Q: What does r²SCAN+U+rVV10 give for CaAgCoCl5 in C2/c, no. 15?
A: The electrons per atom (filled shells, Ag 4d) is 9.9, the band centre from the valence band top (filled shells, Ag 4d) is -1.31 eV, the electrons per atom (filled shells, Co 3d) is 7.2, the band centre from the valence band top (filled shells, Co 3d) is -3.14 eV, the electrons per atom (filled shells, Cl 3p) is 5.7 and the band centre from the valence band top (filled shells, Cl 3p) is -2.22 eV.

Q: What does r²SCAN give for BaAu2Ge2 in I4/mmm, no. 139?
A: The colour CIELAB (L*) is 79, the colour CIELAB (a*) is 2, the colour CIELAB (b*) is 3 and the colour CIELAB (C*) is 4.

Task: estimate the r²SCAN result for ZnSn2F6 in P21/c, no. 14.
Answer: energy above hull 22 meV/atom, cohesive energy 3.92 eV/atom, density 4.21 g/cm³ and formation energy with spin-orbit coupling -2.439 eV/atom

Task: estimate the r²SCAN+rVV10 result for C12H12CuN10O2 in P21/c.
Answer: net moment 0.03 μB per atom

Task: estimate the HSE06 result for CsErS2 in P63/mmc (remark: 4f levels left out).
Answer: calculated band gap 3.07 eV

Task: estimate the r²SCAN result for AgCd2GaS4 in I-42m, no. 121.
Answer: r2SCAN gap without the coupling 1.45 eV
In experiments on AgCd2GaS4 (orthorhombic), the optical gap is 2.15 eV (300 K, n-type).

Q: What does r²SCAN give for VW4Mo2 in P-1, no. 2?
A: The quadrupole coupling size (Mo) is 0.533 MHz and the highest NQR line (Mo) is 0.155 MHz.

Q: What does HSE06 give for Cs3RbCo2Cl8 in P-3m1, no. 164?
A: The calculated least direct gap is 4.74 eV.